Calculated properties

Crystal & Symmetry & Method & Degree of cancellation of the positive thermal expansivity contribution by negative-γ phonon modes at T = 300 K (r2SCAN meta-GGA) [%] & Eα² at 300 K (Young's modulus E, mean linear CTE α from r2SCAN) [J/(m³ K²)] \\
\hline
TiLi2Cs2O4 & P-1 & r2SCAN & 0.00 & 22.2 \\